Computed values

r2SCAN run on WSi (space group P4/nmm) finished: unit-cell parameter a = 3.170 Å, c lattice constant = 5.582 Å, ρ = 12.55 g/cc, average nearest-neighbor distance = 2.568 Å
r2SCAN run on Sc2SiO2 (space group I4/mmm) finished: unit-cell parameter a = 3.516 Å, c lattice constant = 12.69 Å, ρ = 3.177 g/cc, average nearest-neighbor distance = 2.290 Å, mean bond length at the Si site for 20-fold coordination = 3.463 Å
PBEsol run on zinc silicon nitride (space group R-3m), +0.8% [0001] uniaxial strain finished: unit-cell parameter a = 2.818 Å, c lattice constant = 15.02 Å, ρ = 5.860 g/cc, average nearest-neighbor distance = 1.989 Å, minimum first-shell distance around Si = 1.917 Å, maximum first-shell bond length around silicon = 1.917 Å
r2SCAN run on ordered Ba0.5Sr0.5AlGaO4 (space group P-3), (0001) plane strained biaxially by +0.5% finished: unit-cell parameter a = 5.350 Å, c lattice constant = 7.984 Å, ρ = 4.584 g/cc, average nearest-neighbor distance = 1.911 Å, minimum first-shell distance around O = 1.741 Å, maximum first-shell bond length around oxygen = 1.846 Å
r2SCAN run on ordered Ga0.4Al0.6N (space group Imm2), pressure: 20 GPa finished: unit-cell parameter a = 3.045 Å, lattice constant b = 15.22 Å, c lattice constant = 4.294 Å, ρ = 4.845 g/cc, average nearest-neighbor distance = 1.848 Å, minimum first-shell distance around N = 1.833 Å
r2SCAN run on Mn2FeNi (space group Pmm2), pressure: 4 GPa finished: unit-cell parameter a = 2.441 Å, lattice constant b = 3.876 Å, c lattice constant = 4.264 Å, ρ = 9.236 g/cc, average nearest-neighbor distance = 2.390 Å
r2SCAN run on CaIn2Te4 (space group Cccm) finished: unit-cell parameter a = 7.213 Å, lattice constant b = 11.62 Å, c lattice constant = 11.65 Å, ρ = 5.306 g/cc, average nearest-neighbor distance = 2.888 Å
r2SCAN run on Ag2In (space group Cmcm) finished: unit-cell parameter a = 8.961 Å, lattice constant b = 5.242 Å, c lattice constant = 4.831 Å, ρ = 9.675 g/cc, average nearest-neighbor distance = 2.932 Å
HSE06 run on tetragonal perovskite potassium niobate, -4.5% [001] uniaxial strain finished: unit-cell parameter a = 3.985 Å, c lattice constant = 3.958 Å, ρ = 4.756 g/cc, maximum first-shell bond length around oxygen = 1.992 Å [experiment: unstrained KNbO3 (Amm2): density 4.59 g/cm³ (298 K); unstrained KNbO3 (tetragonal, P4mm): a = 3.997, c = 4.064 Å (phase above 224 C)]
HSE06 run on ordered Mg0.5Cd0.5S0.5Te0.5 (space group P3m1), +0.5% [0001] uniaxial strain finished: unit-cell parameter a = 4.351 Å, c lattice constant = 7.120 Å, ρ = 4.215 g/cc, average nearest-neighbor distance = 2.562 Å, minimum first-shell distance around S = 2.442 Å, maximum first-shell bond length around sulfur = 2.623 Å
r2SCAN run on KCdSbCl6 (space group P312), (0001) plane strained biaxially by -3% finished: unit-cell parameter a = 6.678 Å, c lattice constant = 7.141 Å, ρ = 2.926 g/cc, average nearest-neighbor distance = 2.688 Å, minimum first-shell distance around Cl = 2.628 Å, maximum first-shell bond length around chlorine = 2.660 Å
r2SCAN run on Rh2Cu3 (space group R-3m), (0001) plane strained biaxially by +0.5% finished: unit-cell parameter a = 2.643 Å, c lattice constant = 31.34 Å, ρ = 10.41 g/cc, average nearest-neighbor distance = 2.556 Å, minimum first-shell distance around Rh = 2.625 Å, maximum first-shell bond length around rhodium = 2.671 Å
r2SCAN run on SrMgInAl2 (space group Imm2) finished: unit-cell parameter a = 4.499 Å, lattice constant b = 4.569 Å, c lattice constant = 12.09 Å, ρ = 3.751 g/cc, average nearest-neighbor distance = 2.887 Å
HSE06+D3 run on Ca2Al2Se5 (space group P-3m1), (0001) plane strained biaxially by +0.5% finished: unit-cell parameter a = 4.026 Å, c lattice constant = 16.77 Å, ρ = 3.731 g/cc, average nearest-neighbor distance = 2.530 Å, minimum first-shell distance around Ca = 2.852 Å, maximum first-shell bond length around calcium = 2.917 Å
r2SCAN run on Zn2HgTe3 (space group I212121) finished: unit-cell parameter a = 4.448 Å, lattice constant b = 7.528 Å, c lattice constant = 19.87 Å, ρ = 7.130 g/cc, average nearest-neighbor distance = 2.721 Å
r2SCAN run on Al5N2As3 (space group R3m), pressure: 3 GPa finished: unit-cell parameter a = 3.608 Å, ρ = 3.804 g/cc, average nearest-neighbor distance = 2.123 Å, first-shell ⟨d⟩ at the Al site = 2.218 Å